Computed values

Ru₂Ni₂Cu₃Al₇ [P4mm, #99] was studied in PET-OMat-S (machine-learned potential), where its G_VRH equals 70.08 GPa, its VRH-averaged elastic modulus E equals 181.5 GPa, its single-crystal elastic constant C11 equals 205.4 GPa, its single-crystal elastic constant C12 equals 119.6 GPa, its single-crystal elastic constant C13 equals 115.9 GPa and its single-crystal elastic constant C33 equals 215.1 GPa.
zinc blende CuCl [F-43m, #216] (starting from the R3m structure) was studied in CHGNet 0.3.0 (machine-learned potential), where its G_VRH equals 5.39 GPa, its VRH-averaged elastic modulus E equals 15.71 GPa, its E − EWZ equals -1.77 meV atom⁻¹, its Poisson's ratio νH in the Hill approximation equals 0.458, its longitudinal wave velocity of the polycrystalline aggregate equals 4.076 km s⁻¹ and its transverse elastic wave velocity in the polycrystal equals 1.136 km s⁻¹. In the lab, it shows a shear modulus of 8.9 GPa, a Young's modulus of 24.8 GPa, a Poisson's ratio of 0.396 (zincblende, Hill average from single-crystal stiffnesses, ultrasonic pulse), a longitudinal speed of sound of 3.512 km/s (zincblende, Hill average from single-crystal stiffnesses, ultrasonic pulse) and a transverse speed of sound of 1.456 km/s (zincblende, Hill average from single-crystal stiffnesses, ultrasonic pulse).
TiMoN₂ [P6₃/mmc, #194] was studied in PET-OMat-S (machine-learned potential), where its G_VRH equals 204.2 GPa, its VRH-averaged elastic modulus E equals 500.6 GPa, its single-crystal elastic constant C11 equals 519.8 GPa, its single-crystal elastic constant C12 equals 154.6 GPa, its single-crystal elastic constant C13 equals 177.3 GPa and its single-crystal elastic constant C33 equals 716.5 GPa.
Mo₆SiAs [Pm-3, #200] was studied in MACE-MPA-0 (machine-learned potential), where its G_VRH equals 73.70 GPa, its VRH-averaged elastic modulus E equals 202.9 GPa, its single-crystal elastic constant C11 equals 407.5 GPa, its single-crystal elastic constant C12 equals 207.9 GPa, its single-crystal elastic constant C44 equals 60.06 GPa and its Poisson's ratio νH in the Hill approximation equals 0.377.
TaNbVN₃ [P-6, #174] was studied in PET-OMat-S (machine-learned potential), where its G_VRH equals 140.7 GPa, its VRH-averaged elastic modulus E equals 360.8 GPa, its single-crystal elastic constant C11 equals 447.2 GPa, its single-crystal elastic constant C12 equals 215.5 GPa, its single-crystal elastic constant C13 equals 150.9 GPa and its single-crystal elastic constant C33 equals 562.8 GPa.
RuCo2Si6 [P-3m1] was studied in PET-OMat-S (machine-learned potential), where its G_VRH equals 52.88 GPa, its VRH-averaged elastic modulus E equals 142.3 GPa, its single-crystal elastic constant C11 equals 211.8 GPa, its single-crystal elastic constant C12 equals 103.6 GPa, its single-crystal elastic constant C13 equals 131.5 GPa and its single-crystal elastic constant C33 equals 228.3 GPa.
Within MACE-MPA-0 (machine-learned potential), MnFeF₄ [Cmmm, #65] is found to have a G_VRH of 30.16 GPa and a VRH-averaged elastic modulus E of 80.64 GPa.
ordered Sn₀.₁₂₅Si₀.₈₇₅ [P-43m, #215] was studied in DFT-LDA, where its G_VRH equals 54.64 GPa, its VRH-averaged elastic modulus E equals 135.6 GPa, its single-crystal elastic constant C11 equals 142.6 GPa, its single-crystal elastic constant C12 equals 59.53 GPa, its single-crystal elastic constant C44 equals 65.68 GPa and its Poisson's ratio νH in the Hill approximation equals 0.241.
CoCu₅ [P-3m1, #164] was studied in EAM (force field), where its G_VRH equals 51.90 GPa, its VRH-averaged elastic modulus E equals 138.1 GPa, its single-crystal elastic constant C11 equals 230.8 GPa, its single-crystal elastic constant C12 equals 101.7 GPa, its single-crystal elastic constant C13 equals 79.77 GPa and its single-crystal elastic constant C33 equals 237.9 GPa.
CoIrTi₂CuAl₅ [Pm, #6] was studied in SevenNet-0 (machine-learned potential), where its G_VRH equals 28.63 GPa, its VRH-averaged elastic modulus E equals 80.53 GPa, its Poisson's ratio νH in the Hill approximation equals 0.407, its longitudinal wave velocity of the polycrystalline aggregate equals 5.351 km s⁻¹, its transverse elastic wave velocity in the polycrystal equals 2.123 km s⁻¹ and its Debye temperature from elastic constants equals 295.3 K.
Within PET-OMat-S (machine-learned potential), TiCrN₂ [Fd-3m, #227] is found to have a G_VRH of 111.1 GPa, a VRH-averaged elastic modulus E of 286.4 GPa, a maximum zone-centre vibrational frequency of the computational cell of 575.7 cm^-1, a relative energy E_rel (reference: P4/mmm ordering) of -0.350 meV atom⁻¹, a Poisson's ratio νH in the Hill approximation of 0.289 and a longitudinal wave velocity of the polycrystalline aggregate of 8.030 km s⁻¹.
Within SevenNet-0 (machine-learned potential), BaTiO₂ [R3m, #160] is found to have a G_VRH of 15.65 GPa, a VRH-averaged elastic modulus E of 43.61 GPa, a single-crystal elastic constant C11 of 77.06 GPa, a single-crystal elastic constant C12 of 55.55 GPa, a single-crystal elastic constant C13 of 55.04 GPa and a single-crystal elastic constant C33 of 153.1 GPa.